DFT results

Formula & Space group & System & Method & Remark & Result \\
\hline
amorphous SiO$_{2}$ slab terminated with OH at an areal density of 4.1 nm⁻² & - & etch step (*O)2SiF2 + COF2(g) → (*O)SiF3 + *OCOF (COF2 breaking the Si-O back bond; once the site has reacted with 1 HF), at the Si atom initially bonded to two F (1.57, 1.58 Å) and two O (1.59, 1.61 Å), 1.61 Å bond cleaved, 1.45 nm² surface cell & rev-vdW-DF2//r²SCAN+rVV10 & r2SCAN+rVV10 missed its lab check on barriers; one patch of a glass that a learned potential made; one site of one small amorphous model; the surface is metastable, as it has a lower form & activation barrier (from the adsorbed state) 1.79 eV; transition-state energy (relative to the separated reactants) 1.28 eV; reverse barrier 1.79 eV \\
hydroxylated α-Al2O3(0001), with 15.3 bridging OH per nm² & - & band of the antisymmetric Si-Cl stretch of Cl bonded to Si (mixed with the skeletal bend at Si bonded to three Cl and O; 2 modes per cell) at the reacting site after the step O-H* + SiCl4 → O-SiCl3* + HCl, 1.4 nm² cell & r²SCAN+rVV10 & such values missed their lab check in r2SCAN+rVV10; the product may have lower forms; less sure, as it couples to atoms that were held & harmonic wavenumber of the band's lowest mode 527 cm-1; harmonic wavenumber of the band's highest mode 537 cm-1 \\
SiCl$_{4}$* on the Ni-terminated δ-Ni$_{2}$Si(100) surface (axes b < a < c) & - & - & optB88-vdW//rev-vdW-DF2 & the same calculation in rev-vdW-DF2 missed its lab check & adsorption energy (negative if bound) -0.99 eV; formation energy (against HCl(g), SiH4(g) and H2(g)) -4.24 eV \\
Ge–H bond scission by OH⁻(aq) in the GeH(GeH$_{3}$)$_{2}$-H cluster model of germanium & - & 1 further explicit water, etchant at 1 mol/L, an alternative to the lowest path found, direct path with no adduct & PBE0-D3(BJ)/SMD//B3LYP-D4 & this method missed its lab check; with so few waters the separated reactants lie too high, so the etchant seems too reactive; ωB97M-V's barriers for Ge and SiGe are far above those from measured etch rates & Gibbs energy barrier at 25 °C (largest rise from the reactants or any minimum reached first) 107.7 kJ/mol \\
fcc nickel & - & F$_\text{i}$ diffusion, path: the lowest for long-range travel & DFT (PBEsol) & the same calculation in RPBE missed its lab check & isotropic principal value of the saddle's elastic dipole less the ground state's orientation average (positive if it expands the crystal) -0.70 eV \\
ferroelectric lithium tantalate & R3c, no. 161 & molybdenum at the tantalum position (Mo$_\text{Ta}$) & r²SCAN with HSE06 band edges & a charge may not be stable & zero phonon line (hole capture at charge 0) 3.59 eV; relaxation energy (hole capture at charge 0) 1.04 eV; mean phonon energy (hole capture at charge 0) 84 meV; lower bound on the Huang Rhys factor (hole capture at charge 0) 12.4; classical barrier to nonradiative capture (hole capture at charge 0) 1.55 eV; emission width at 300 K (hole capture at charge 0) 0.73 eV \\
Si vacancy (V_Si) near the interface of a coherent Si$_{0.75}$Ge$_{0.25}$ film on Si(001) & - & site with 4 bonded Si neighbours, 7.5 Å into Si from interface 1 & hybrid DFT (HSE06) & one site in one model; one charge is only metastable; this method missed its lab check & transition level above valence band of Si0.75Ge0.25 (+2/+1) -0.17 eV; transition level below conduction band of Si0.75Ge0.25 (+2/+1) 1.09 eV; transition level above valence band of Si (+2/+1) 0.09 eV; transition level below conduction band of Si (+2/+1) 1.04 eV; transition level above valence band of Si0.75Ge0.25 (+1/0) -0.11 eV; transition level below conduction band of Si0.75Ge0.25 (+1/0) 1.02 eV \\
atomic fluorine adsorbed on the clean (111) facet of Cu & - & adsorbate surface density 1.14 × 10¹⁸ m⁻² & RPBE & - & shortest bond from adsorbate F to surface Cu 2.13 Å \\
bare (0001)-oriented cobalt surface & - & Mo atom (bonded to 2 O and 2 Cl, and to Co of the surface) of intact adsorbed MoO2Cl2, adsorbed at a surface density of 1.19 × 10¹⁴ per cm² & r²SCAN+rVV10 & partly dissociated, with a bond stretched by over 18%; at best metastable, as a reacted form is lower & shortest bond length Mo-O 1.75 Å; longest bond length Mo-O 1.91 Å; shortest bond length Mo-Cl 2.30 Å; longest bond length Mo-Cl 2.66 Å; bond length Mo-Co (to the surface) 2.36 Å; height above the adsorbate-free surface's top heavy atom 2.0 Å \\
polar orthorhombic (Pca21) HfO2 with Gd on 12.5% of the cation sites and Nb on 12.5% of the cation sites & - & stress-free, one quasi-random Hf24Gd4Nb4O64 cell & DFT (r2SCAN) & - & mean static permittivity (at fixed strain) 25.5; static permittivity along the long axis a (at fixed strain) 21.5; static permittivity along b (at fixed strain) 28.0; static permittivity along the polar axis c (at fixed strain) 27.0 \\
m-zirconia & - & magnesium at an interstitial site (Mg$_\text{i}$), in the most stable geometry along its diffusion pathway & DFT (PBEsol) & a rival form or path lies close; not checked against measurements & lowest principal value of the elastic dipole (positive if it expands the crystal) (charge +2, Fermi level at the valence band top) -2.4 eV; middle principal value of the elastic dipole (positive if it expands the crystal) (charge +2, Fermi level at the valence band top) 8.7 eV; highest principal value of the elastic dipole (positive if it expands the crystal) (charge +2, Fermi level at the valence band top) 15.7 eV \\
one Zn atom on defect-free freestanding single-layer 1H-TaS$_{2}$ & - & - & rev-vdW-DF2 & not checked against measurements & barrier to pass through the sheet from where it lands 3.49 eV \\
the reactant complex of the gas-phase protolysis Al(CH3CH(CH3)O)(CH3)2 + HCl → Al(CH3)2Cl + CH3CH(CH3)OH & - & singlet & PW6B95-D3(BJ)//ωB97X-D3(BJ) & not checked against measurements & enthalpy at 298 K relative to the separated reactants -31.0 kJ/mol \\
one Li adatom on unsupported graphene with a four-atom hole (a C and its three first neighbours) whose 6 dangling bonds are each passivated by one H & - & - & HSE06+rVV10 on r²SCAN+rVV10 geometries & the same calculation in r2SCAN+rVV10 missed its lab check & binding energy (at its deepest site, against the free atom, positive if bound) 1.98 eV; energy relative to the free atom (at the transition state for passing through) -1.25 eV; energy relative to an adatom on the pristine sheet (at its deepest site) -0.65 eV; energy relative to an adatom on the pristine sheet (at the transition state for passing through) 0.08 eV \\
dissociative electron attachment to gas-phase Te(NCO)$_{2}$ forming NCO⁻ and Te(NCO) & - & - & CCSD(T)//ωB97X-D3(BJ) & not checked against measurements & thermochemical threshold energy at 0 K -1.05 eV \\
a-SiBCN containing 8 at.% H (Si$_{28}$B$_{24}$N$_{54}$C$_{8}$H$_{10}$ cell) & - & reaction B-N + H2O → B-OH + H-N of one molecule with one B-N bond, one site selected for a low TS, d(B–N) = 1.46 Å, neighbors: 2 N + 1 C (attacked B), 1 B + 2 Si (leaving N), angles to the bond at N = 109°, 114° & r²SCAN+rVV10 & the glass is a bond-switching model; this glass's gap and easiest reactions may be those of defects & zero-point correction to the energy of the molecule beside the bond before it reacts (relative to the free gas and the empty glass) 0.07 eV \\